Computed values

RuCo2Ni2Si10 (ruthenium cobalt nickel silicide) [No. 160] / PET-OMat-S (machine-learned potential) / B_0: 152 GPa
Pd / DFT (LDA) / B_0: 227 GPa [experiment: bulk modulus = 193 GPa (fcc, 298 K, from elastic constants)]